First-principles data

AlIrZrBa in F-43m | GGA-PBEsol | computed band-gap energy: 0.00 eV
Li2Tl2SeTe in P4mm, constrained to the K2Li2SeTe lattice | HSE | computed band-gap energy: 1.35 eV
trigonal ZrLi2F6 | r²SCAN | computed band-gap energy: 7.50 eV
HfTl2MgTe4 in I-42m | r²SCAN50 | computed band-gap energy: 3.49 eV